Compound  Space group  System  Theory  Remark  Result
La4Zr2SiO12  R-3  -  DFT-r2SCAN  -  CBM effective mass 2.47 m_0
(001)-oriented ZnBi surface  Pbca  film 8.3 angstroms in thickness  PET-OMAD-S (machine-learned potential)  -  specific surface energy 0.16 J/m2
(11-20)-oriented hcp silver surface  P63/mmc  film 8.8 angstroms in thickness  SCC-DFTB (tight binding)  -  density of states within about 0.2 eV of the Fermi energy 0.263 states/eV per atom
HfZrS4  P2/m  sheet, 3-layer stack  PBE+D3(BJ)  -  mean NN distance 2.545 Å; geometric thickness (center to center of the outermost atoms) 14.43 Å; mean interlayer distance 5.752 Å
BiTeI  P3m1  sheet, 1 layer  PET-OMat-S+D3(BJ) (machine-learned potential)  -  E_form -0.40 eV per atom
AlAsN2O  Cc  cadmium replacing aluminum, substitution level 1/6  DFT-PBEsol  -  length of lattice vector a 9.526 Å; b-axis length 5.844 Å; c-axis lattice parameter 5.090 Å; avg. dopant–NN distance (4 neighbors) 2.140 Å; per-atom volume change ΔV/V0 3.017 %
MgP2TiS6  C2  -  PET-OMat-S (machine-learned potential)  not the ground state; doubtful: it includes the strain energy of another functional's geometry  E_form -0.68 eV per atom
PbGe7  P3m1  neutral F interstitial, 32-atom cell, Ge-rich  DFT-PBEsol  doubtful: it includes the strain energy of another functional's geometry  defect formation energy -2.52 eV
SnSi3C4  R3m  -  PET-OMAD-S (machine-learned potential)  -  Voigt–Reuss–Hill shear modulus 135.8 GPa; isotropic Young's modulus in the Voigt–Reuss–Hill (VRH) scheme 327.5 GPa; elastic constant C11 383.6 GPa; elastic constant C12 90.99 GPa; elastic constant C13 66.76 GPa; elastic constant C33 454.4 GPa
Ti2GeO6  C222  -  DFT-r2SCAN  -  D_calc 2.592 g/cm³; mean NN distance 1.770 Å; length of lattice vector a 5.668 Å; b-axis length 9.680 Å; c-axis lattice parameter 6.174 Å; mean bond length at the Ti site for 4-fold coordination 1.808 Å
NbW3S2Se6  P1  neutral vacant tungsten site (site 1 of 3), 24-atom supercell  GFN1-xTB (tight binding)  -  density of states within about 0.4 eV of the Fermi energy 0.507 states/eV per atom
NaLi5Sb2  P3m1  -  MACE-MPA-0+D3(BJ) (machine-learned potential)  -  E_form -0.60 eV per atom
C15 ScAl2  Fd-3m  -  revTPSS  doubtful  density of states within about 0.4 eV of the Fermi energy 0.536 states/eV per atom
Ga2AlInO6  R3  -  DFT-PBE  -  E_form -1.99 eV per atom
iron triantimonide skutterudite  -  neutral iron-on-antimony antisite defect, Fe-rich limit, 32-atom supercell  optB88-vdW  doubtful: it includes the strain energy of another functional's geometry  defect formation energy 2.30 eV
(11-20)-oriented InGa2Al2Sb5 surface  R3m  film 6.6 angstroms in thickness  PBE+D3(BJ)  doubtful: it includes the strain energy of another functional's geometry  specific surface energy 0.67 J/m2
Nb4Ta2C3  C2/m  (100) surface, 8.1 Å film  DFT-PBE  -  density of states within about 0.2 eV of the Fermi energy 0.952 states/eV per atom
gamma-TiFeH2  Cmmm  aluminum replacing iron, 25% Al doping  DFT-r2SCAN  doubtful  density of states within about 0.4 eV of the Fermi energy 0.399 states/eV per atom; electron spin polarization in an energy window around EF -2.64 %; net spin magnetic moment per cell 1.923 Bohr magnetons; maximum spin magnetic moment on a single atom 2.136 Bohr magnetons
(110)-oriented thortveitite-type indium disilicate surface  -  film 10.4 angstroms in thickness  PBE+D3(BJ)  -  calculated energy gap 2.25 eV
TiV2MoSi8  Pmm2  -  PET-MAD-S 1.6 (machine-learned potential)  -  E_form -0.33 eV per atom
Cs6Cl5Br  Cmmm  Se substituting for Cl (site 2 of 3), 20% Se  PBEsol+D3(BJ)  doubtful: the moment doesn't fit the electron count, so bands are partly filled on this k-mesh  calculated widest DOS gap near the Fermi level EF 3.473 eV; calculated occupied-unoccupied gap 0.000 eV
Ca2SeO  P4/mmm  -  SCAN  -  calculated energy gap 2.53 eV
(11-20)-oriented GaAlBi2 surface  P3m1  film 11.2 angstroms in thickness  DFT-PBE  doubtful: it includes the strain energy of another functional's geometry  specific surface energy 0.30 J/m2
Ga3Al3As3SbP2  P31m  zinc replacing gallium, substitution level 1/9  DFT-PBEsol  doubtful  energy of substitution 0.72 eV